Computed values

At the r2SCAN+U ΔSCF, scaled to measurement level, Sc<sub>4</sub>Sr<sub>3</sub>O<sub>9</sub> (space group #146) shows an estimated lowest 4f→5d absorption energy of Ce³⁺ of 2.44 eV.

At the r2SCAN+rVV10 level, HgTl<sub>2</sub>SiSe<sub>4</sub> (space group #121) shows a volume per atom of 27 A^3/atom.

At the r2SCAN+rVV10 level, rhombohedral Bi2Te3 (space group R-3m) shows a sliding barrier ΔE<sub>slide</sub> of 2.91 meV Å⁻² and an interlayer sliding barrier (at the harder gap if there are two) of 2.91 meV Å⁻².

At the DFT (r2SCAN) level, V<sub>4</sub>Mg<sub>3</sub>YO<sub>12</sub> (space group #146) (non-spin-polarized) shows a formation energy per atom of -2.8 eV/atom.

At the r2SCAN+U level, NaV3O7 (space group C2) shows a largest atomic magnetic moment of 1.45 μB, a magnetization of 0.17 T and an E(lowest non-FM order) − E(FM) of 4 meV per magnetic atom.

At the DFT (r2SCAN) level, LuPtP (space group Pnma) shows a formation energy per atom of -1.4 eV/atom.

According to HSE06 with spin-orbit coupling where it matters, over all directions, Al<sub>2</sub>BeSiN<sub>4</sub> (space group #121) has a m<sub>e</sub>* of 0.37 m_0.

At the DFT (r2SCAN) level, O<sub>i</sub> in arsenopyrite-type iridium pernitride shows a binding energy (BE) of one additional O atom of -3.63 eV, a volume change on inserting one O atom of 11.2 Å3 and a net cell magnetic moment change ΔM for one added O atom of 0.00 μB.